Calculated properties

interstitial O defect in the near-interface region of a SiO$_{2}$/4H-SiC(11$\bar{2}$0) stack, 1.7 Å into the amorphous SiO2 from interface 1, bonded to 1 O + 1 Si at charge 0, bonded to 2 Si at charge -2 by DFT-HSE06 (remark: one site in one model; its rebonding leaves an atom further out short of a bond; its depth differs with its charge; this method missed its lab check) => E$_{vert}$(-1 → -2) − E$_{V}$ in 4H-SiC 2.37 eV, relaxation energy after the vertical transition from charge -1 to -2 0.53 eV, 1D configuration coordinate offset ΔQ, charge states -1/-2 1.2 amu^½ Å